When an O atom (bonded to C and Hf; one of 4 alike) of intact adsorbed Hf(OEt)4 on amorphous SiO$_{2}$ with 4.1 Si-CH$_{3}$ groups/nm² (adsorption density 0.34 nm⁻²) is calculated with r2SCAN ΔSCF on r2SCAN+rVV10 geometries (remark: not checked against measurements; one small patch, and a learned potential made the glass), the core-level O 1s binding-energy shift (relative to O bonded to C and Hf in gaseous Hf(OEt)4, a mean over 4 such atoms) is -0.91 eV, the initial-state part of the O 1s shift (relative to O bonded to C and Hf in gaseous Hf(OEt)4, a mean over 4 such atoms) is -0.38 eV and the final-state (screening) part of the O 1s shift (relative to O bonded to C and Hf in gaseous Hf(OEt)4, a mean over 4 such atoms) is -0.53 eV.